Crystal & Symmetry & System & Theory & Result \\
\hline
IrCu$_6$Al & R$\bar{3}$m, No. 166 & (0001)-plane biaxial strain: -3%, cell clamped out of plane & DFT (r2SCAN) & average nearest-neighbor distance 2.423 angstrom; shortest Ir nearest-neighbour distance 2.474 angstrom; distance from iridium to the furthest atom in its first coordination sphere 2.828 angstrom \\
WSeTe & - & nanosheet, +1.2% equibiaxial in-plane strain & DFT-PBEsol & average nearest-neighbor distance 2.593 angstrom; out-of-plane distance between the outermost atoms 3.635 angstrom; shortest Se nearest-neighbour distance 2.526 angstrom; distance from selenium to the furthest atom in its first coordination sphere 2.545 angstrom \\
ordered Sn$_{0.1}$Si$_{0.9}$ & I$\bar{4}$m2, No. 119 & constrained to the GeSi$_9$ lattice & DFT-PBEsol & average nearest-neighbor distance 2.345 angstrom; ⟨d⟩ from the Sn site to its 4 NNs 2.498 angstrom \\
ReMoO$_6$ & P2$_1$/m, No. 11 & strained +2.25% in shear between [001] and [010] & DFT-PBE & average nearest-neighbor distance 1.845 angstrom; shortest Re nearest-neighbour distance 1.804 angstrom; distance from rhenium to the furthest atom in its first coordination sphere 2.019 angstrom \\
TiMo3S6Se2 & - & sheet, +2% biaxial strain in its plane & DFT-PBE & average nearest-neighbor distance 2.447 angstrom; out-of-plane distance between the outermost atoms 3.205 angstrom; shortest Mo nearest-neighbour distance 2.420 angstrom; distance from molybdenum to the furthest atom in its first coordination sphere 2.565 angstrom \\
MoTeSe & R3m, No. 160 & (0001)-plane biaxial strain: +3%, cell clamped out of plane & PBE+D3(BJ) & average nearest-neighbor distance 2.617 angstrom; shortest Se nearest-neighbour distance 2.563 angstrom; distance from selenium to the furthest atom in its first coordination sphere 2.563 angstrom \\
Zn$_2$As$_3$I & C2/c, No. 15 & +1.5% uniaxial deformation along [010], cell otherwise fixed & DFT-PBE & average nearest-neighbor distance 2.543 angstrom; shortest As nearest-neighbour distance 2.461 angstrom; distance from arsenic to the furthest atom in its first coordination sphere 2.563 angstrom \\
alpha-titanium(III) oxide & - & (10$\bar{1}$0)-plane biaxial strain: +2%, cell clamped out of plane & DFT-PBE & average nearest-neighbor distance 2.050 angstrom; shortest O nearest-neighbour distance 2.050 angstrom; distance from oxygen to the furthest atom in its first coordination sphere 2.104 angstrom \\